Computed values

## WReO$_6$ [Fm-3m, cubic], W-site vanadium, 1 in 4
r²SCAN results
remark: doubtful
substitution energy E$_{sub}$: 0.9 eV